Q: What does DFT-r2SCAN give for C3TiV2 (space group C2/m)?
A: The formation energy from the elements is -0.69 eV/atom.

Task: estimate the DFT-r2SCAN result for the (110) surface plane of Lu6Mn23 (space group Fm-3m).
Answer: E_surf 1.68 J/m^2